Crystal	Symmetry	System	Theory	Remark	²⁷Al isotropic hyperfine coupling constant [MHz]	²⁷Al anisotropic hyperfine constant b (A∥ = a + 2b) [MHz]
α-Al2O3	R-3c	Zr on Al's site next to Zr on Al's site, charge +1, spin 1/2, about D3 symmetry, nucleus: Al with 6 O at 1.81 to 2.00 Å, 2.93 Å from the atom with the most spin, mean of 6 alike	PBEsol on HSE06 geometries	the isotropic part lacks core polarization	4.26	0.39
AlN (aluminum nitride)	-	complex formed by a substitutional gallium impurity at the aluminum site and a substitutional calcium impurity at the aluminum site, charge +1, spin 1, about C1 symmetry, nucleus: Al with 4 N at 1.85 to 1.93 Å, 1.93 Å from the atom with the most spin	DD-PBE0 on HSE06 geometries	the isotropic part lacks core polarization	-11.3	0.47